Computed values

* SrRhGa<sub>3</sub> [I4mm, tetragonal]: DFT (r2SCAN) atomic volume 20 Å³/atom
* Sr2Li2CoO2S2 [I4/mmm]: DFT (r2SCAN) (remark: doubtful: the cell isn't fully relaxed) atomic volume 16 Å³/atom
* Pt<sub>2</sub>Pd<sub>3</sub> [I4/mmm, tetragonal], +1% biaxial strain in the (110) plane: EAM (force field) (remark: without LO-TO splitting) highest optical phonon frequency at Γ 192 cm⁻¹
* SiSn [P3m1], -1.2% biaxial strain in the (10-10) plane: DFT (PBEsol) mean density of states in a window of roughly ±0.2 eV centred on E<sub>F</sub> 0.192 states/eV per atom, orientationally averaged unscreened plasma frequency 2.235 eV, direction-averaged resistivity scaling figure of merit (ρ<sub>0λ</sub>) 51.88 10⁻¹⁶ Ω m², E<sub>strain</sub> 2.237 meV/atom, mean in-plane stress σ<sub>∥</sub> (positive = tensile) -1.205 GPa
* LiAgMgSiSe3Te [P1]: DFT (r2SCAN) atomic volume 26 Å³/atom
* BaMgS2O8 [P-3m1]: hybrid DFT (HSE06) computed minimum vertical band gap 7.658 eV
* Ti<sub>2</sub>GaAl<sub>3</sub> [Cmmm, orthorhombic]: DFT (PBEsol) (remark: without LO-TO splitting) highest optical phonon frequency at Γ 344 cm⁻¹
* FeSi [Pm-3m, cubic], +3% biaxial strain in the (001) plane, other dimensions held: MVS (remark: doubtful) mean density of states in a window of roughly ±0.2 eV centred on E<sub>F</sub> 0.447 states/eV per atom, average band velocity magnitude at E<sub>F</sub> 1.618 10⁵ m/s